Computed values

HfZr2N3 (Immm), (010) surface, 9.1 Å film / MACE-MPA-0 (machine-learned potential) / surface energy: 1.40 J/m2
gallium aluminum phosphide GaAlP$_2$ (Pmc2$_1$), (010) face, 13.3 Å thin film / revPBE+D3(BJ) (remark: doubtful: it includes the strain energy of another functional's geometry) / surface energy: 1.23 J/m2
Ti (P6/mmm), (11-20) surface, 11.3 Å film / PBEsol / surface energy: 2.26 J/m2; vs expt.: Ti (phase not stated): mean surface energy 1.7 J/m² (high temperature, printed temperature unit doubtful)
MgGeP$_2$(010) (Pna2$_1$), 12.2 Å thin film / PET-MAD-S 1.6 (machine-learned potential) / surface energy: 0.71 J/m2